Computed values

scandium orthotantalate (space group Pc); LDA; unit-cell parameter a: 4.953 Å; length of lattice vector b: 5.031 Å; lattice parameter c: 5.080 Å; conventional-cell β: 99.29 degrees
stranskiite (CuZn2As2O8); r²SCAN; unit-cell parameter a: 5.072 Å; length of lattice vector b: 5.303 Å; lattice parameter c: 6.690 Å; volumetric mass density: 5.032 g/cm3; nearest-neighbor distance averaged over all atoms: 1.747 Å; minimum atomic pair distance r_min: 1.666 Å; vs experiment: density 5.23 g/cm³ (stranskiite, printed as specific gravity)
SrCu2O2 (space group Fddd), chlorine at the oxygen position, 1 out of 12; PBE; unit-cell parameter a: 7.920 Å; length of lattice vector b: 7.860 Å; lattice parameter c: 10.14 Å; average distance from the impurity site to the 2 nearest atoms: 2.447 Å; change in cell volume per atom: 3.785 %
HfSnS4 (space group P2/m), lanthanum at the hafnium position, (100) biaxial strain ε = +1.5% ({0001} in hexagonal indices), substitution fraction 1/4; PBE+D3(BJ); unit-cell parameter a: 5.691 Å; length of lattice vector b: 3.679 Å; lattice parameter c: 6.455 Å; average distance from the impurity site to the 6 nearest atoms: 2.822 Å; change in cell volume per atom: -0.719 %
CaB2SnO6 (space group R-3), antimony at the tin position, 1 out of 4; PBE; unit-cell parameter a: 4.933 Å; lattice parameter c: 16.43 Å; average distance from the impurity site to the 6 nearest atoms: 2.158 Å; change in cell volume per atom: 1.099 %
HfTi2VO8 (space group Cmm2); r²SCAN; unit-cell parameter a: 6.487 Å; length of lattice vector b: 6.575 Å; lattice parameter c: 6.072 Å
Al2AsP (space group P-4m2); PBE; unit-cell parameter a: 3.975 Å; lattice parameter c: 5.620 Å
Sn2S3Te (space group R-3m); PBEsol; unit-cell parameter a: 7.727 Å; lattice parameter c: 17.77 Å